Simulation summary

We ran r2SCAN on the (103) surface of Be7Cd8SnGe16P32 [I-4] and found that its γ_surf is 0.72 J/m^2.

When the (10-11) surface of RhSi2O(PO4)3 [P321] is calculated with r2SCAN (remark: may be polar), the γ_surf is 1.26 J/m^2.

We ran r2SCAN+rVV10 on a (100)-oriented surface of triclinic Ag₂CdGeSeTe₃ [P1, triclinic] (remark: perhaps lowered by a distortion) and found that its γ_surf is 0.41 J/m^2.

We ran r2SCAN+rVV10 on a (111)-oriented surface of monoclinic CaLa₂Te₄ [P2/m, monoclinic] and found that its γ_surf is 0.44 J/m^2.

We ran r2SCAN+rVV10 on a (011)-oriented surface of triclinic Cd₃CuHg₈Te₁₂ [P1, triclinic] and found that its γ_surf is 0.34 J/m^2.

When a (100)-oriented surface of cubic Al₅Hf₂Ni₃ [Fm3̄m, cubic] (NSP calculation) is calculated with r2SCAN, the γ_surf is 1.59 J/m^2.

When a (101̄1)-oriented surface of wurtsalt N₂ZnZr is calculated with r2SCAN, the γ_surf is 1.40 J/m^2.

We ran r2SCAN on the (301) surface of Nb2WB2 [P4/mbm] and found that its γ_surf is 3.54 J/m^2.

We ran r2SCAN+rVV10 on a (101)-oriented surface of tetragonal AlHg₂LiSe₄ [I4̄, tetragonal] (remark: may be polar) and found that its γ_surf is 0.49 J/m^2.

When the (001) surface of BiIn3Te2 [I4/mmm] is calculated with r2SCAN+rVV10, the γ_surf is 0.45 J/m^2.

When a (101̄)-oriented surface of monoclinic CoLa₂ [C2/m, monoclinic] (NSP calculation) is calculated with r2SCAN, the γ_surf is 0.70 J/m^2.

We ran r2SCAN on a (001)-oriented surface of monoclinic Au₅Cu₇ [C2/m, monoclinic] and found that its γ_surf is 1.25 J/m^2.

We ran r2SCAN on a (114)-oriented surface of tetragonal O₆RhSr₂Ta [I4/m, tetragonal] and found that its γ_surf is 1.66 J/m^2.

We ran r2SCAN on a (111̄)-oriented surface of monoclinic LaMgO₆RuSr [Pc, monoclinic] (remark: may be polar) and found that its γ_surf is 1.45 J/m^2.

We ran r2SCAN on a (310)-oriented surface of cubic BaGa₃Os [Pm3̄m, cubic] (remark: perhaps lowered by a distortion) and found that its γ_surf is 1.08 J/m^2.

When a (110)-oriented surface of orthorhombic Ga₃La₃Pt₈ [Pnnm, orthorhombic] is calculated with r2SCAN+rVV10, the γ_surf is 1.35 J/m^2.

We ran r2SCAN on a (112̄0)-oriented surface of rhombohedral Mg₂Ni₉Pr [R3̄m, rhombohedral] and found that its γ_surf is 1.86 J/m^2.

When a (211)-oriented surface of tetragonal Hf₂Sn [I4/mcm, tetragonal] is calculated with r2SCAN, the γ_surf is 1.60 J/m^2.

We ran r2SCAN on a (101̄)-oriented surface of monoclinic MgP₂ [C2/c, monoclinic] and found that its γ_surf is 0.70 J/m^2.

We ran r2SCAN on a (110)-oriented surface of cubic BiFePd₆ [Fm3̄m, cubic] and found that its γ_surf is 1.43 J/m^2.

When a (110)-oriented surface of orthorhombic LiN₃Si₂ [Cmc2₁, orthorhombic] is calculated with r2SCAN, the γ_surf is 1.86 J/m^2.

We ran r2SCAN on a (110)-oriented surface of Al₅Gd₃O₁₂ garnet and found that its γ_surf is 1.78 J/m^2.

When a (331)-oriented surface of cubic ordered Cd₀.₁₂₅Zn₀.₈₇₅S [F4̄3m, cubic] is calculated with r2SCAN (remark: may be polar), the γ_surf is 0.74 J/m^2.

We ran r2SCAN+rVV10 on a (100)-oriented surface of monoclinic AsMnS₃ [C2/m, monoclinic] and found that its γ_surf is 0.56 J/m^2.